Q: What does MACE-MPA-0 (machine-learned potential) give for FeCd2SeTe2 (C2/m)?
A: The lowest q = 0 optical phonon frequency ν<sub>opt</sub> (minus sign if imaginary) is -51.34 cm-1.

Task: estimate the rev-vdW-DF2 result for CoTeBr (P2<sub>1</sub>/m, #11).
Answer: lowest q = 0 optical phonon frequency ν<sub>opt</sub> (minus sign if imaginary) 94.06 cm-1

Q: What does MACE-MPA-0 (machine-learned potential) give for SnCd3SSe3 (I4mm)?
A: The lowest q = 0 optical phonon frequency ν<sub>opt</sub> (minus sign if imaginary) is 21.97 cm-1.

Task: estimate the rVV10 result for C<sub>2</sub>P<sub>4</sub>O<sub>4</sub>Se<sub>3</sub> (C2/c, #15).
Answer: lowest q = 0 optical phonon frequency ν<sub>opt</sub> (minus sign if imaginary) -37.72 cm-1

Task: estimate the PBEsol result for CaB2S4 (Cccm).
Answer: lowest q = 0 optical phonon frequency ν<sub>opt</sub> (minus sign if imaginary) 89.63 cm-1, one-third of the trace of the high-frequency dielectric tensor 5.576 and polarization-averaged long-wavelength refractive index 2.361

Q: What does GFN1-xTB (tight binding) give for In<sub>2</sub>Al<sub>3</sub>NP<sub>4</sub> (R3m, #160)?
A: The lowest q = 0 optical phonon frequency ν<sub>opt</sub> (minus sign if imaginary) is 33.58 cm-1.

Q: What does MACE-MPA-0+D3(BJ) (machine-learned potential) give for MgZnIn<sub>4</sub>O<sub>8</sub> (Amm2, #38)?
A: The lowest q = 0 optical phonon frequency ν<sub>opt</sub> (minus sign if imaginary) is -62.60 cm-1.

Q: What does MACE-MPA-0 (machine-learned potential) give for Cd<sub>4</sub>Mg<sub>6</sub>TeS<sub>3</sub>Se<sub>6</sub> (Pm, #6)?
A: The lowest q = 0 optical phonon frequency ν<sub>opt</sub> (minus sign if imaginary) is 27.84 cm-1.

Q: What does MACE-MPA-0 (machine-learned potential) give for Mg2ZnSn3O6 (Cm)?
A: The lowest q = 0 optical phonon frequency ν<sub>opt</sub> (minus sign if imaginary) is 83.62 cm-1.

Task: estimate the PBEsol+D3(BJ) result for CS<sub>14</sub> (R-3m, #166) (at 6 GPa).
Answer: lowest q = 0 optical phonon frequency ν<sub>opt</sub> (minus sign if imaginary) 35.92 cm-1

Q: What does SevenNet-0 (machine-learned potential) give for Rb<sub>2</sub>LaLuTe<sub>4</sub> (P2/m, #10)?
A: The lowest q = 0 optical phonon frequency ν<sub>opt</sub> (minus sign if imaginary) is 28.10 cm-1.

Q: What does PBEsol give for MgPt<sub>6</sub>Ga (P4/mmm, #123)?
A: The lowest q = 0 optical phonon frequency ν<sub>opt</sub> (minus sign if imaginary) is 72.33 cm-1.

Q: What does rVV10 give for C<sub>10</sub>H<sub>12</sub>Br<sub>2</sub>CuN<sub>4</sub>O<sub>2</sub> (P-1, #2) (at 2 GPa)?
A: The lowest q = 0 optical phonon frequency ν<sub>opt</sub> (minus sign if imaginary) is 49.45 cm-1.

Task: estimate the MACE-MPA-0 (machine-learned potential) result for palladium(II) sulfide (P6<sub>3</sub>/mmc, #194) (-1% equibiaxial strain in (0001)).
Answer: lowest q = 0 optical phonon frequency ν<sub>opt</sub> (minus sign if imaginary) 65.00 cm-1

Q: What does LDA give for TaCrIr<sub>6</sub> (P4/mmm, #123)?
A: The lowest q = 0 optical phonon frequency ν<sub>opt</sub> (minus sign if imaginary) is 113.8 cm-1.

Task: estimate the EAM (force field) result for CoNi<sub>3</sub> (I4/mmm, #139).
Answer: lowest q = 0 optical phonon frequency ν<sub>opt</sub> (minus sign if imaginary) 205.3 cm-1

Q: What does SevenNet-0 (machine-learned potential) give for NiO (Fm-3m) (+0.8% biaxial strain in the (001) plane) (remark: not the ground state)?
A: The lowest q = 0 optical phonon frequency ν<sub>opt</sub> (minus sign if imaginary) is 244.1 cm-1.

Task: estimate the PET-MAD-S 1.6 (machine-learned potential) result for Pt<sub>3</sub>HgIn<sub>2</sub> (P4/mmm, #123).
Answer: lowest q = 0 optical phonon frequency ν<sub>opt</sub> (minus sign if imaginary) 42.92 cm-1

Q: What does MACE-MPA-0 (machine-learned potential) give for V<sub>7</sub>Ru (Im-3m, #229)?
A: The lowest q = 0 optical phonon frequency ν<sub>opt</sub> (minus sign if imaginary) is 166.8 cm-1.

Task: estimate the PET-OMat-S (machine-learned potential) result for V<sub>4</sub>PbC<sub>2</sub>As (P-6m2, #187).
Answer: lowest q = 0 optical phonon frequency ν<sub>opt</sub> (minus sign if imaginary) 67.42 cm-1

Task: estimate the PET-OMat-S (machine-learned potential) result for Pd<sub>3</sub>Au<sub>2</sub>Al (Cmmm, #65).
Answer: lowest q = 0 optical phonon frequency ν<sub>opt</sub> (minus sign if imaginary) 50.81 cm-1

Q: What does SevenNet-l3i5 (machine-learned potential) give for BaSr3S4 (P4/mmm)?
A: The lowest q = 0 optical phonon frequency ν<sub>opt</sub> (minus sign if imaginary) is 48.59 cm-1.

Q: What does PET-OMat-S (machine-learned potential) give for Y<sub>2</sub>Mn<sub>3</sub>CoGe<sub>4</sub> (P-4m2, #115)?
A: The lowest q = 0 optical phonon frequency ν<sub>opt</sub> (minus sign if imaginary) is 82.41 cm-1.

Q: What does SevenNet-l3i5 (machine-learned potential) give for Sr3Cu2O5 (Cmmm)?
A: The lowest q = 0 optical phonon frequency ν<sub>opt</sub> (minus sign if imaginary) is -35.72 cm-1.

Q: What does PET-OMat-S (machine-learned potential) give for MgAgZn2S4 (Ama2)?
A: The lowest q = 0 optical phonon frequency ν<sub>opt</sub> (minus sign if imaginary) is 37.94 cm-1.

Q: What does PBEsol give for ordered Mg<sub>1.5</sub>Cd<sub>0.5</sub>Ag (P4/mmm, #123)?
A: The lowest q = 0 optical phonon frequency ν<sub>opt</sub> (minus sign if imaginary) is 69.15 cm-1, the reflectance R at λ = 589 nm is 86.53 %, the optical constant n at 589 nm is 1.123, the extinction coefficient k at 589 nm is 5.369, the optical constant n at 193 nm is 0.458 and the extinction coefficient k at 193 nm is 1.376.

Q: What does MACE-MPA-0+D3(BJ) (machine-learned potential) give for In<sub>3</sub>Se<sub>2</sub>S (P3m1, #156)?
A: The lowest q = 0 optical phonon frequency ν<sub>opt</sub> (minus sign if imaginary) is 14.33 cm-1.

Q: What does PBEsol give for LaMo2SiGeC (P4mm)?
A: The lowest q = 0 optical phonon frequency ν<sub>opt</sub> (minus sign if imaginary) is 125.7 cm-1.

Q: What does PBEsol give for CoPtGeSi3 (R3m)?
A: The lowest q = 0 optical phonon frequency ν<sub>opt</sub> (minus sign if imaginary) is 78.79 cm-1.

Q: What does PET-OMAD-S (machine-learned potential) give for InB3N4 (R3m)?
A: The lowest q = 0 optical phonon frequency ν<sub>opt</sub> (minus sign if imaginary) is 123.1 cm-1.

Q: What does PBEsol give for Zn<sub>7</sub>CuO<sub>8</sub> (P4/mmm, #123)?
A: The lowest q = 0 optical phonon frequency ν<sub>opt</sub> (minus sign if imaginary) is 100.2 cm-1.

Q: What does PBEsol give for Pd<sub>2</sub>NiIn<sub>4</sub> (R-3m, #166)?
A: The lowest q = 0 optical phonon frequency ν<sub>opt</sub> (minus sign if imaginary) is 74.10 cm-1.